DFT results

Mg3WN4 (Pm) | HSE06 | calculated energy band gap: 4.30 eV
tetragonal Pd₅Hg₂Ge (P4/mmm) | PBEsol | calculated energy band gap: 0.00 eV
cubic ErTmAu₂ (Fm3̄m) | r2SCAN (remark: 4f levels left out) | calculated energy band gap: 0.00 eV
rhombohedral NiAu₂F₁₂ (R3̄) | HSE06 | calculated energy band gap: 3.56 eV
triclinic Ba₇Sr₆Hg(O₂)₁₄ (P1̄) | r2SCAN | calculated energy band gap: 2.07 eV
monoclinic Pr₅As₂O₁₀Cl (C2/m) | r2SCAN (remark: 4f levels left out) | calculated energy band gap: 3.58 eV
tetragonal BaAg₂GeS₄ (I4̄2m) | DD-r2SCANH with spin-orbit coupling | calculated energy band gap: 2.08 eV; vs expt.: band gap = 2.02 eV (tetragonal)
K16NiMo7O32 (Pm), no spin | r2SCAN+U | calculated energy band gap: 1.40 eV
rhombohedral TlDy₂InSe₄ (R3̄m) | HSE06 (remark: 4f levels left out) | calculated energy band gap: 1.39 eV
monoclinic Pm₂SeO₆ (P2₁/c) | HSE06 (remark: 4f levels left out) | calculated energy band gap: 4.83 eV
cubic Ca₃Ni₃Bi₄ (I4̄3d) | HSE06 | calculated energy band gap: 0.00 eV
monoclinic KPtAsS₂ (P2₁) | rev-vdW-DF2 | calculated energy band gap: 1.63 eV
monoclinic AuAl₃₁Sn₁₆Te₁₆ (P2) | HSEsol | calculated energy band gap: 0.70 eV
tetragonal PbCd₁₄Te₁₆ (P4̄2m) | HSE06 | calculated energy band gap: 0.64 eV
tetragonal Ca₃Al₂Sn₂SiO₁₂ (I4₁22), non-spin-polarized | r2SCAN | calculated energy band gap: 4.51 eV
tetragonal TlAg₄Zn₈Al₃Te₁₆ (P4̄m2) | HSEsol | calculated energy band gap: 1.51 eV
Sr8AuSn7O24 (P-1) | r2SCANh | calculated energy band gap: 1.60 eV
orthorhombic ordered Ge₀.₁₂₅Si₀.₈₇₅ (Pmma) | r2SCAN | calculated energy band gap: 0.63 eV
HfGe2MoTe3O2F16 (C2) | HSE06 | calculated energy band gap: 2.79 eV
tetragonal ZnPdO₂ (P4₂/mmc) | HSE06 | calculated energy band gap: 2.02 eV
monoclinic bismuth sulfate (C2/c) | HSE06 | calculated energy band gap: 6.02 eV
Ag2Hg2SiSe3S2 (P1) | G0W0 with spin-orbit coupling | calculated energy band gap: 1.28 eV
triclinic Sc₁₇SnSe₁₈S₁₈ (P1) | r2SCAN | calculated energy band gap: 0.47 eV
SrPtTe (P213) | r2SCAN+rVV10 | calculated energy band gap: 0.00 eV